Simulation summary

[HSEsol] SrMg2Au4Al (space group R-3m), (10-10) slab, t_film = 5.2 Å (remark: doubtful: it includes the strain energy of another functional's geometry): surface energy σ = 0.9 J m-2
[r2SCAN meta-GGA] Zr3Se4 (space group C2/m), (110) surface, 10.4 Å film: surface energy σ = 0.8 J m-2
[optB88-vdW] CaYPt2 (space group Fm-3m), (110) surface, 4.9 Å film (remark: doubtful: it includes the strain energy of another functional's geometry): surface energy σ = 1.1 J m-2
[MACE-MPA-0+D3(BJ) (machine-learned potential)] Cd3SeTe2 (space group Cc), (0 1 0) slab, t_film = 6.7 Å: surface energy σ = 0.4 J m-2
[MACE-MPA-0 (machine-learned potential)] inverse perovskite Ba3GeO (space group Pnma), (0 0 1) slab, t_film = 14.9 Å: surface energy σ = 0.3 J m-2
[HSE06 hybrid DFT] Pd2In (space group Pnma), (0 0 1) slab, t_film = 4.1 Å (remark: doubtful: it includes the strain energy of another functional's geometry): surface energy σ = 1.3 J m-2
[HSE06 hybrid DFT] LaIr2SnSb (space group P4/nmm), (1 0 0) slab, t_film = 6.6 Å (remark: doubtful: it includes the strain energy of another functional's geometry): surface energy σ = 1.3 J m-2
[PET-MAD-S 1.6 (machine-learned potential)] ZrNi2Al5 (space group I4/mmm), (1 0 0) slab, t_film = 8.0 Å: surface energy σ = 1.9 J m-2
[HSEsol] BaSr2Sc2O6 (space group I4/mmm), (101) surface, 12.0 Å film (remark: doubtful: it includes the strain energy of another functional's geometry): surface energy σ = 0.8 J m-2
[r2SCAN meta-GGA] Cr3Rh4 (space group C2/m), (001) surface, 11.6 Å film: surface energy σ = 2.4 J m-2
[r²SCAN+rVV10] Rb2ZrBr6 (space group Fm-3m), (111) surface, 12.3 Å film: surface energy σ = 0.1 J m-2
[DFT (PBEsol)] TiW8 (space group I4/mmm), (1 0 0) slab, t_film = 9.5 Å: surface energy σ = 4.5 J m-2
[HSE06 hybrid DFT] YScIn2N4 (space group P21/m), (0 1 0) slab, t_film = 6.6 Å: surface energy σ = 2.0 J m-2
[DFT-LDA] IrCoGe2 (space group Fm-3m), (1 1 0) slab, t_film = 6.3 Å (remark: doubtful: it includes the strain energy of another functional's geometry): surface energy σ = 1.2 J m-2
[PBEsol+D3(BJ)] SrCa2Zn2 (space group Cmmm), (1 0 0) slab, t_film = 8.8 Å (remark: doubtful: it includes the strain energy of another functional's geometry): surface energy σ = 0.9 J m-2
[r2SCAN meta-GGA] Ag2CuSn (space group Pmmn), (1 0 0) slab, t_film = 6.9 Å: surface energy σ = 0.8 J m-2
[r²SCAN+SOC] La3ZnIn2 (space group P4/mmm), (110) surface, 10.6 Å film (remark: doubtful: it includes the strain energy of another functional's geometry): surface energy σ = 0.8 J m-2
[GAM] NiAuSn4 (space group P21/c), (0 1 0) slab, t_film = 12.7 Å (remark: doubtful: it includes the strain energy of another functional's geometry): surface energy σ = 0.0 J m-2
[optB88-vdW] NbSn (space group Cmcm), (0 0 1) slab, t_film = 4.4 Å (remark: doubtful: it includes the strain energy of another functional's geometry): surface energy σ = 1.5 J m-2
[SevenNet-0 (machine-learned potential)] RbVBr3 (space group P63/mmc), (10-10) slab, t_film = 12.7 Å: surface energy σ = 0.0 J m-2
[HSE06 hybrid DFT] V5Mo2 (space group C2/m), (1 0 0) slab, t_film = 9.0 Å (remark: doubtful: it includes the strain energy of another functional's geometry): surface energy σ = 3.1 J m-2
[DFT (PBEsol)] Pd4AuSn (space group C2/m), (0 1 0) slab, t_film = 7.9 Å: surface energy σ = 1.6 J m-2
[DFT (PBEsol)] Y6MoSb2 (space group P-62m), (10-10) surface, 14.0 Å film: surface energy σ = 1.0 J m-2
[DFT (PBEsol)] Pd5Au4Ag2 (space group P-1), (0 1 0) slab, t_film = 9.6 Å: surface energy σ = 1.6 J m-2